At the TASK level, a regular O atom (as a self-trapping site) near the interface of amorphous HfO2 on amorphous InGaZn4O7 (interface 1, depth 3.7 Å into a-HfO₂, 2 hafnium neighbors) (remark: one site in one model; the glass itself may hold the carrier; the same calculation in HSE06 missed its lab check) shows a transition level above valence band of amorphous InGaZn4O7 (+2/0) of 0.06 eV.